First-principles data

PBE gives the neutral hydrogen interstitial in Al4GeO8 in C2/m, No. 12 (pure-element reservoirs, 26-atom supercell) (remark: doubtful: it includes the strain energy of another functional's geometry) a defect formation energy of 2.25 eV.
PBEsol gives a neutral arsenic self-interstitial in Al2PAs in R3m, No. 160 (pure-element reservoirs, 28-atom supercell) a defect formation energy of 3.16 eV.
PBEsol predicts that a neutral missing germanium atom in β-Ge3N4 in P6_3/m, No. 176 (in the nitrogen-rich limit, using a cell of 28 atoms) has a defect formation energy of 8.97 eV.
PBE+D3(BJ) predicts that a neutral missing antimony atom in La4BiSb in I4mm, No. 107 (pure-element reservoirs, 30-atom supercell) has a defect formation energy of 4.44 eV.
PET-OMat-S (machine-learned potential) predicts that a neutral Si vacancy (site 5 of 5) in GeSi5C2 in Pmm2 (32-atom cell, from the pure elements) has a defect formation energy of 2.93 eV.
PBE gives a neutral copper-on-magnesium antisite defect in MgCu2 in Fd-3m, No. 227 (in the copper-rich limit, using a cell of 24 atoms) a defect formation energy of 0.31 eV.
LDA gives a neutral rubidium self-interstitial in rock salt RbBr (in the bromine-rich limit, using a cell of 32 atoms) (remark: doubtful: it includes the strain energy of another functional's geometry) a defect formation energy of 5.47 eV.
PBEsol gives the neutral nitrogen interstitial in Ti3Ag in P6_3/mmc, No. 194 (in the silver-rich limit, using a cell of 24 atoms) a defect formation energy of -4.49 eV.
PBEsol gives a neutral missing aluminum atom in Na3AlGeSe in Cc, No. 9 (pure-element reservoirs, 24-atom supercell) a defect formation energy of 0.96 eV.
r²SCAN gives a neutral missing zinc atom in zinc blende ZnS in F-43m, No. 216 (in the sulfur-rich limit, using a cell of 32 atoms) (remark: doubtful: it includes the strain energy of another functional's geometry) a defect formation energy of 2.53 eV.
PBEsol gives a neutral N vacancy (next to 1 Ge and 3 Si) in GeSi5N8 in R-3m (28-atom cell, from the pure elements) (remark: doubtful: it includes the strain energy of another functional's geometry) a defect formation energy of 4.34 eV.
SevenNet-l3i5 (machine-learned potential) gives a neutral missing tin atom in TiSnO4 in Pmn2_1, No. 31 (pure-element reservoirs, 24-atom supercell) a defect formation energy of 10.55 eV.
PBEsol predicts that a neutral missing nitrogen atom (next to 3 Si) in Ge3Si3N8 in R3, No. 146 (pure-element reservoirs, 28-atom supercell) has a defect formation energy of 5.23 eV.
revPBE gives a neutral missing magnesium atom in MgZnO2 in P-4m2, No. 115 (pure-element reservoirs, 32-atom supercell) (remark: doubtful: it includes the strain energy of another functional's geometry) a defect formation energy of 8.18 eV.
PBE gives a neutral Nb-on-Na antisite in ilmenite-type NaNbO3 in R-3 (40-atom cell, from the pure elements) (remark: doubtful: it includes the strain energy of another functional's geometry) a defect formation energy of 3.06 eV.
PET-OMat-S (machine-learned potential) predicts that a neutral Si vacancy (site 4 of 8) in GeSi8C3 in Cm (36-atom cell, from the pure elements) has a defect formation energy of 0.11 eV.
PBE predicts that a neutral missing silicon atom in NaAlSi in Cmme, No. 67 ((110) biaxial strain ε = -1%, 24-atom cell, relative to the pure elements) has a defect formation energy of 1.12 eV.
PBEsol predicts that a neutral missing nitrogen atom (next to 2 Nb and 4 Ta) in TaNb2N3 in Amm2, No. 38 (pure-element reservoirs, 30-atom supercell) has a defect formation energy of 4.92 eV.
PBEsol predicts that a neutral aluminum-on-palladium antisite defect (next to 6 Al, 2 Pd and 4 Sc) in Sc2Pd3Al3 in P-4m2, No. 115 (pure-element reservoirs, 32-atom supercell) has a defect formation energy of 0.26 eV.
revPBE predicts that a neutral missing silicon atom (next to 2 Ge and 2 Si) in SnGeSi4 in Imm2, No. 44 (pure-element reservoirs, 30-atom supercell) (remark: doubtful: it includes the strain energy of another functional's geometry) has a defect formation energy of 2.79 eV.
PET-OMat-S (machine-learned potential) gives a neutral Mo-on-Te antisite (next to 3 Mo) in WMoS2Te2 in P3m1 (24-atom cell, from the pure elements) (remark: doubtful: it includes the strain energy of another functional's geometry) a defect formation energy of 3.61 eV.
PBEsol predicts that a neutral B interstitial in L12 Mg3In in Pm-3m (32-atom cell, In-rich) has a defect formation energy of 1.27 eV.
LDA predicts that a neutral missing sulfur atom in pyrite-type CuS2 (in the sulfur-rich limit, using a cell of 24 atoms) (remark: doubtful: it includes the strain energy of another functional's geometry) has a defect formation energy of 1.72 eV.
PET-OMat-S (machine-learned potential) predicts that a neutral missing germanium atom (next to 3 Fe and 6 Sc) in ScFeGe in P31m, No. 157 (pure-element reservoirs, 27-atom supercell) has a defect formation energy of 3.12 eV.
r²SCAN gives a neutral arsenic-on-phosphorus antisite defect (site 3 of 3) in In4Ga2P3As3 in P1, No. 1 (pure-element reservoirs, 24-atom supercell) a defect formation energy of -0.10 eV.
SevenNet-l3i5 (machine-learned potential) predicts that a neutral O vacancy (site 3 of 3) in BaSrTa2O6 in P4/mmm (30-atom cell, from the pure elements) has a defect formation energy of 6.08 eV.
PBEsol gives a neutral In interstitial in InGa2AlSb4 in R3m (32-atom cell, from the pure elements) (remark: doubtful) a defect formation energy of 1.37 eV.
PET-OMat-S (machine-learned potential) predicts that a neutral tin-on-silicon antisite defect (site 2 of 2) in Mg4ZrSnSi2N8 in P1, No. 1 (pure-element reservoirs, 32-atom supercell) has a defect formation energy of 3.67 eV.
SevenNet-l3i5 (machine-learned potential) gives a neutral O vacancy (next to 1 Pb and 3 Sn) in PbSnO2 in Pmm2 (24-atom cell, from the pure elements) (remark: doubtful: it includes the strain energy of another functional's geometry) a defect formation energy of 3.53 eV.
PBE+D3(BJ) predicts that a neutral missing cadmium atom in Cu2CdO4 in I4_1/amd, No. 141 (pure-element reservoirs, 28-atom supercell) (remark: doubtful: it includes the strain energy of another functional's geometry) has a defect formation energy of 4.50 eV.
PBEsol predicts that a neutral missing oxygen atom (next to 1 Si) in Sn3SiO8 in Cmmm, No. 65 (pure-element reservoirs, 24-atom supercell) (remark: doubtful: it includes the strain energy of another functional's geometry) has a defect formation energy of 3.97 eV.
MACE-MPA-0 (machine-learned potential) gives a neutral missing hafnium atom (site 2 of 2) in Hf3ZrO8 in I-42m, No. 121 (pure-element reservoirs, 24-atom supercell) a defect formation energy of 15.92 eV.